Computed values

| compound | symmetry | case | functional | remark | result |
|---|---|---|---|---|---|
| Mo$_{8}$V$_{3}$(1 0 0) | C2/m, #12 | 4.7 Å thick film | HSE06 | - | N(E) within ~0.2 eV of E$_{F}$ 0.704 states/eV per atom |
| Y3IrPd2Al3 | P-62m | (10-10) surface, 6.0 Å film | r2SCAN | - | N(E) within ~0.2 eV of E$_{F}$ 0.535 states/eV per atom |
| In$_{2}$PdRhLa(1 0 0) | P4/nmm, #129 | 6.8 Å thick film | vdW-DF3-opt1 | - | N(E) within ~0.2 eV of E$_{F}$ 0.675 states/eV per atom |
| Ru5Pt | P-6m2 | (11-20) surface, 8.1 Å film | PBEsol | - | N(E) within ~0.2 eV of E$_{F}$ 1.399 states/eV per atom |
| GaInSc$_{4}$N$_{2}$(11$\bar{2}$0) | P$\bar{6}$m2, #187 | 6.4 Å thick film | r2SCAN | - | N(E) within ~0.2 eV of E$_{F}$ 0.648 states/eV per atom |
| Ni2AgSn | Ama2 | (100) surface, 4.4 Å film | HSE06 | - | N(E) within ~0.2 eV of E$_{F}$ 0.405 states/eV per atom |
| IrVNbTi(1 1 0) | F$\bar{4}$3m, #216 | 6.5 Å thick film | SOGGA | - | N(E) within ~0.2 eV of E$_{F}$ 1.154 states/eV per atom |
| YTe$_{2}$(1 0 0) | P4/nmm, #129 | 6.6 Å thick film | r2SCAN | - | N(E) within ~0.2 eV of E$_{F}$ 0.759 states/eV per atom |
| La3GeS2 | P-3m1 | (11-20) surface, 6.4 Å film | SOGGA | - | N(E) within ~0.2 eV of E$_{F}$ 0.887 states/eV per atom |
| Rh$_{3}$Ir$_{7}$(0 1 0) | C2/m, #12 | 5.7 Å thick film | r2SCAN+SOC | - | N(E) within ~0.2 eV of E$_{F}$ 1.284 states/eV per atom |
| ZnAgHf(10$\bar{1}$0) | P$\bar{6}$2m, #189 | 6.7 Å thick film | r2SCAN | - | N(E) within ~0.2 eV of E$_{F}$ 0.702 states/eV per atom |
| In$_{4}$NiPt$_{2}$ | R$\bar{3}$m, #166 | - | PBEsol | - | N(E) within ~0.2 eV of E$_{F}$ 0.516 states/eV per atom |
| AlCoFe$_{4}$ | P4/mmm, #123 | - | BEEF-vdW | - | N(E) within ~0.2 eV of E$_{F}$ 0.839 states/eV per atom; electron spin polarization in an energy window around E$_{F}$ -61.23 %; largest local spin magnetic moment μ$_{spin}$ 2.652 Bohr magnetons |
| Ga$_{8}$Cu$_{3}$Pd$_{2}$(0 1 0) | Cmmm, #65 | 6.1 Å thick film | optPBE-vdW | doubtful | N(E) within ~0.2 eV of E$_{F}$ 0.513 states/eV per atom |
| Fe2PtNi | R-3m | - | HSE06 | - | N(E) within ~0.2 eV of E$_{F}$ 0.472 states/eV per atom; electron spin polarization in an energy window around E$_{F}$ -44.99 %; largest local spin magnetic moment μ$_{spin}$ 3.303 Bohr magnetons |
| PdRhFe(1 0 0) | P4/nmm, #129 | 5.4 Å thick film | r2SCAN | - | N(E) within ~0.2 eV of E$_{F}$ 0.701 states/eV per atom; electron spin polarization in an energy window around E$_{F}$ -19.90 %; largest local spin magnetic moment μ$_{spin}$ 3.263 Bohr magnetons |
| K$_{2}$N$_{2}$F | C2/m, #12 | - | HSE06 | - | N(E) within ~0.2 eV of E$_{F}$ 0.386 states/eV per atom |
| Zn$_{2}$Sr$_{3}$Ba(1 1 0) | C2/m, #12 | 4.3 Å thick film | r2SCAN | - | N(E) within ~0.2 eV of E$_{F}$ 1.174 states/eV per atom |
| GaNiTi$_{4}$N$_{2}$(11$\bar{2}$0) | P$\bar{6}$m2, #187 | 7.4 Å thick film | r2SCAN+rVV10 | - | N(E) within ~0.2 eV of E$_{F}$ 0.664 states/eV per atom |
| SnRh$_{2}$Ti | I4/mmm, #139 | - | vdW-DF3-opt2 | - | N(E) within ~0.2 eV of E$_{F}$ 0.615 states/eV per atom; ⟨v$_{F}$⟩ 2.431 10⁵ m/s |
| AgAu$_{5}$Sc$_{6}$ | - | thin film exposing the (010) face, parent-cubic {110} orientation, thickness of about 7 Å, with replacement of the outermost gold by copper | mBEEF | doubtful | N(E) within ~0.2 eV of E$_{F}$ 0.911 states/eV per atom |
| SnTiZr$_{2}$Te$_{8}$ | P2/m, #10 | two-dimensional crystal, layer count 2 | TM | - | N(E) within ~0.2 eV of E$_{F}$ 0.288 states/eV per atom |
| Rh$_{3}$ScY$_{2}$ | - | thin film exposing the (010) face, parent-cubic {110} orientation, thickness of about 14 Å, with replacement of the outermost rhodium by platinum | BEEF-vdW | doubtful | N(E) within ~0.2 eV of E$_{F}$ 0.467 states/eV per atom |
| SiSn | Fmmm, #69 | - | PBEsol | - | N(E) within ~0.2 eV of E$_{F}$ 0.110 states/eV per atom |